Formula  Case  Functional  Remark  Lower limit of lg(r_TiN(100)/r_SiO₂) at 150 °C  Upper limit of log10 of the uptake rate on TiN(100) over that on SiO₂ at 150 °C
bare TiN(100) vs. a-SiO₂, σ(OH) = 4.1 nm⁻²  initial uptake of (1-ethyl-1,4-cyclohexadiene)(ethylbenzene)ruthenium after the inhibitor acetic acid (100 Pa; a layer with a one-molecule gap in each cell wherever it stays), precursor pressure of 10 Pa  transition-state theory on rev-vdW-DF2//r2SCAN+rVV10 (no better than guessing on published processes)  this method missed its lab check on sticking probabilities; first steps on ideal surfaces, not a film's selectivity; one patch of a glass that a learned potential made; the limits are for a further step that takes 1 s or no time; the reference surface relaxed to a lower form; the slab has a lower form; this approach missed its lab check on selectivity; uptake on SiO2 is rough; uptake on TiN(100) is rough  -17.6  -11.4